Calculated properties

crystal; case; functional; work function [eV]
delafossite copper gallium oxide; (10-10) facet, film 4.3 angstroms in thickness; DFT (LDA); 5.8